When H substituting for O (site 7 of 8) in SrZrP2O8 [P-1] (1 in 32) is calculated with LC-ωPBE (remark: doubtful), the calculated maximum gap around the Fermi energy is 7.581 eV.
We ran HSE06 hybrid DFT on a Te<sub>Zn</sub><sup>0</sup> center (next to 4 Te) in ordered ZnSe<sub>0.5</sub>Te<sub>0.5</sub> [Pmm2] (supercell size: 24 atoms, reference: pure elements) (remark: doubtful: it includes the strain energy of another functional's geometry) and found that its E<sub>f</sub> is 3.67 eV.
When the (110) surface of RhCu8 [I4/mmm] (5.4 Å film) is calculated with r2SCAN meta-GGA, the specific surface energy is 1.78 J/m².
When the (110) surface of ScInZnSe3 [Cmcm] (7.5 Å film) is calculated with optPBE-vdW (remark: doubtful: it includes the strain energy of another functional's geometry), the specific surface energy is 0.48 J/m².
We ran GGA-PBEsol on RhMn<sub>3</sub>Se<sub>8</sub> [P-3m1] and found that its net magnetization is 0.70 μB per atom.
We ran r2SCAN meta-GGA on Hg substituting for Tl in Li2TlI3 [P-4m2] (1 in 4) (remark: doubtful) and found that its net spin magnetization integrated over the cell is 0.333 μ_B and its largest on-site spin moment is 0.084 μ_B.
When SrRuAgP [P4/nmm] is calculated with MACE-MPA-0 (machine-learned potential), the minimum optical phonon frequency ω<sub>min</sub> at the Γ point (imaginary modes negative) is 29.79 cm-1.
We ran BEEF-vdW on Zr10Si7 [P-31m] and found that its D(E) averaged from about 0.4 eV below to about 0.4 eV above E<sub>F</sub> is 0.614 states/eV per atom.
We ran GGA-PBEsol on the (100) surface of Ta8Pt [I4/mmm] (14.4 Å film) and found that its D(E) averaged from about 0.2 eV below to about 0.2 eV above E<sub>F</sub> is 0.920 states/eV per atom.
We ran OFR2 on a Sb<sub>Al</sub> center in RuAl<sub>2</sub> [I4/mmm] (on 1 of 32 sublattice sites) and found that its calculated gap between the highest occupied and lowest unoccupied levels is 0.000 eV.
When Lu<sub>6</sub>IrTe<sub>2</sub> [P-62m] is calculated with GGA-PBEsol, the theoretical density is 11.49 g/cm^3, the average nearest-neighbor distance is 2.958 Å, the lattice constant a is 8.038 Å, the c is 3.868 Å and the average distance between Lu and its 2 nearest neighbours is 2.946 Å.
We ran rev-vdW-DF2 on a Bi<sub>Ge</sub> center (site 2 of 3) in Ca<sub>2</sub>Pt<sub>3</sub>PdGe<sub>4</sub> [C222] (on 1 of 12 sublattice sites) and found that its D(E) averaged from about 0.4 eV below to about 0.4 eV above E<sub>F</sub> is 0.482 states/eV per atom.
When a (001) film of HfTi2Sb (about 8 Å thick (on the ordered crystal's own axes), with Nb for the outermost Ti) is calculated with r2SCAN meta-GGA, the D(E) averaged from about 0.2 eV below to about 0.2 eV above E<sub>F</sub> is 0.915 states/eV per atom.
We ran rVV10 on U<sub>4</sub>ReOsAl<sub>6</sub>(10-10) [P-3m1] (9.0 Å thick layer) (remark: doubtful: it includes the strain energy of another functional's geometry) and found that its specific surface energy is 1.80 J/m².
When the (11-20) surface of InAl3PAs3 [R3m] (10.1 Å film) is calculated with r2SCAN meta-GGA, the ionisation energy is 5.58 eV.
When a Ti<sub>Ta</sub><sup>0</sup> center in Ti<sub>2</sub>Ta<sub>3</sub>Ge<sub>3</sub> [P6<sub>3</sub>/mcm] (calculated in a cell of 32 atoms) is calculated with DFT-LDA (remark: doubtful: the cells may differ in a second way, such as a distortion that only some of them made, so their differences needn't come from the stated change), the D(E) averaged from about 0.4 eV below to about 0.4 eV above E<sub>F</sub> is 0.710 states/eV per atom.